First-principles data

When AlCl2F on the mixed aluminum/iridium-terminated IrAl (110) surface is calculated with detailed balance with unit sticking on optB88-vdW//rev-vdW-DF2 (remark: the same calculation in rev-vdW-DF2 missed its lab check on binding energies), the log₁₀ of the desorption rate coefficient in s⁻¹ at 200 °C is -5.7, the log₁₀ of the desorption rate coefficient in s⁻¹ at 300 °C is -1.8 and the log₁₀ of the desorption rate coefficient in s⁻¹ at 400 °C is 1.0. We ran a collision-limit estimate on r2SCAN-D4//PBE0-D3(BJ) on the gas-phase reaction [In(OEt)3]2 → 2 In(OEt)3 (remark: not checked against measurements) and found that its log10 of the upper limit to the high-pressure-limit rate constant (s⁻¹) at 200 °C is -3.9, its log10 of the upper limit to the high-pressure-limit rate constant (s⁻¹) at 300 °C is 0.5 and its log10 of the upper limit to the high-pressure-limit rate constant (s⁻¹) at 400 °C is 3.5. We ran PBEsol (partly with r2SCAN force constants) + T-matrix and Boltzmann transport on the P vacancy in zinc blende AlP (F-43m) (N_defect = 1e20 cm^-3, charge state +1, free-carrier scattering omitted) (remark: the same calculation in r2SCAN missed its lab check on dopants that give free carriers; the defect's scattering is probably a little low; a lower structure may have been missed; this charge state may not be the stable one; rough, as an atom is too loosely held to be harmonic) and found that its lattice thermal conductivity at 300 K with a boundary scattering length of 20 nm is 8.62 W/m-K, its lattice thermal conductivity at 300 K with a boundary scattering length of 100 nm is 14.4 W/m-K and its lattice thermal conductivity at 300 K with a boundary scattering length of 1000 nm is 19.8 W/m-K. When the band of the scissor of SiH2 bonded to Ge and Si (mixed with the antisymmetric deformation of SiH3 bonded to Si; one mode per cell) at the reacting site after the step Si2H6(g) → Si2H5* + H* (at neighbouring atoms of two dimers in one row (bare Ge and bare Ge)) on clean Ge(001)-(2×1) surface (simulation cell of 2.6 nm²) is calculated with PBEsol (remark: not checked against measurements; the product may have lower forms; rough, from few k-points), the infrared band strength per cell, summed over the two in-plane axes is 5.6 km/mol. When a Cl atom (in Cl3MoO; bonded to Mo, and to Ir of the surface; Cl-Mo 2.38 Å, Cl-surface Ir 2.42 Å) of reacted MoOCl4 (split into Cl3MoO (on Ir) and Cl (on Ir)) on clean Ir(111) surface (adsorption density 0.98 nm⁻²) is calculated with RPBE ΔSCF on r2SCAN+rVV10 geometries (remark: its lab check passed, but had no case like this; other products may be lower), the BE(Cl 2p3/2) relative to the Fermi edge with single-line experimental calibration is 198.66 eV. When an In atom (bonded to 6 O; 3.48 Å from the defect) at an O vacancy holding one H (charge -1; as H on metal; the missing O was bonded to 2 In and 1 Zn; nearest metals Zn at 1.4 Å, Ga at 1.5 Å, In at 2.4 Å, Zn at 2.9 Å and Zn at 3.5 Å) in melt-quenched amorphous InGaZnO4 (quench rate 3 K/ps) is calculated with HSE06 on r2SCAN geometries (remark: such values missed their lab check, which had only other elements; a learned potential made the glass; metals trap two of the electrons, and in HSE06 such forms are almost never as stable as charge +1), the ¹¹⁵In NMR quadrupolar coupling parameter C_Q is -134 MHz. When CH3CH(CH3)NCCHNC(CH)CH3 on the mixed aluminum/cobalt-terminated CoAl (110) surface is calculated with r2SCAN+rVV10//rev-vdW-DF2 (remark: the same calculation in rev-vdW-DF2 missed its lab check; the program warned about an electronic state; the slab's lower magnetic state isn't used), the formation energy (gas-phase references: CH4, NH3, H2) is 7.29 eV. We ran ωB97M-V//PBE0-D3(BJ) on the gas-phase reaction Ir(dmamp)3 → Ir(dmamp)2 + dmamp (dmamp: 1-dimethylamino-2-methyl-2-propoxo) (remark: not checked against measurements; the functionals disagree widely) and found that its bond dissociation energy at 298 K (as an enthalpy) is 219.8 kJ/mol, its Gibbs free energy of reaction at 298 K and 1 bar is 141 kJ/mol, its Gibbs free energy of reaction at 500 K and 1 bar is 89 kJ/mol and its Gibbs free energy of reaction at 700 K and 1 bar is 38 kJ/mol.